According to r2SCAN+rVV10, Mn4 Pt3 [No. 146] (remark: not the ground state) has a DOS near E$_F$ (about ±0.2 eV) of 0.588 states/eV per atom, a spin polarisation in the vicinity of the Fermi level of -40.59 % and a maximum atom-resolved spin moment of 4.053 μ_B.

At the PET-OMAD-S (machine-learned potential) level, Nb15 Ti1 [No. 221] shows a volume of 17.5 Å³/atom.

At the r2SCAN+rVV10 level, Bi3 S2 Sb1 Te4 [No. 160] shows a computed direct band gap of 0.878 eV.

At the evGW@r2SCAN level, O2 S1 [No. 41] shows a computed E$_{gap}$ of 8.15 eV.

At the r2SCAN+D3(BJ) level, trigonal Se [No. 152] (uniaxially strained by +1.5% along [11$\bar{2}$0]) shows a strain energy per atom of 0.140 meV atom⁻¹ and a uniaxial stress (tension positive) of 0.137 GPa.

According to CHGNet 0.3.0 (machine-learned potential), H8 O12 P2 Zn3 [No. 14] has a bulk modulus K of 42 GPa.

At the DFT-PBEsol level, Hf2Mo3N4 [P-3m1] shows a formation enthalpy of -0.98 eV per atom.

According to M06-SX, Ca5Ag4Al [P4/mmm] (remark: doubtful) has a DOS near E$_F$ (about ±0.2 eV) of 0.484 states/eV per atom.